Computed values

When a (112̄0) slab of InGaAsSb [P3m1, No. 156] (t_film = 8.6 Å) is calculated with DFT-r2SCAN, the CBM depth below vacuum is 3.81 eV.
We ran PBE0-1/3+SOC on Ni substituting for Pd in LuPdAs [P31m] (1 in 9) (remark: doubtful) and found that its theoretical max. energy gap near EF is 1.116 eV and its theoretical E_gap (HOMO-LUMO) is 1.116 eV.